Crystal  Functional  Result
SrHfO3 (101) on top of LaAsTe (001)  r²SCAN+rVV10 with HSE06 band edges  VBO (SrHfO3 relative to LaAsTe) -4.14 eV; CBO (SrHfO3 relative to LaAsTe) 1.15 eV
MnTiO3 (01-12) on top of AlP (110)  r²SCAN+rVV10 with HSE06 band edges  VBO (MnTiO3 relative to AlP) -1.07 eV; CBO (MnTiO3 relative to AlP) 0.0249 eV
TlInTe2 (110) on top of BeO (10-10)  r²SCAN+rVV10 with HSE06 band edges  VBO (TlInTe2 relative to BeO) 3.98 eV; CBO (TlInTe2 relative to BeO) -4.70 eV
I-42d AgAlS2(110) on C2/m AlNbO4(110)  r²SCAN+rVV10 with HSE06 band edges  VBO (AgAlS2 relative to AlNbO4) 2.41 eV; CBO (AgAlS2 relative to AlNbO4) 0.481 eV